{"compound": "TbCoH6", "space_group": "R-3m", "method": "r²SCAN", "E_form [eV atom⁻¹]": -0.42}
{"compound": "PrGeBO5", "space_group": "P31", "method": "r²SCAN", "E_form [eV atom⁻¹]": -2.73}
{"compound": "CaPtZn11", "space_group": "C2/m", "method": "r²SCAN", "E_form [eV atom⁻¹]": -0.26}
{"compound": "Mg5GaSn", "space_group": "P4/mmm", "method": "r²SCAN", "E_form [eV atom⁻¹]": -0.14}
{"compound": "ScZrTe4", "space_group": "P2/m", "method": "r²SCAN+rVV10", "E_form [eV atom⁻¹]": -1.08}
{"compound": "CaMgMnO4F", "space_group": "C2/c", "method": "r²SCAN+U", "E_form [eV atom⁻¹]": -2.65}
{"compound": "Y2TaMnSi2", "space_group": "P-4m2", "method": "r²SCAN", "E_form [eV atom⁻¹]": -0.61}
{"compound": "HgGa2Se3S", "space_group": "P1", "method": "r²SCAN+rVV10", "E_form [eV atom⁻¹]": -0.61}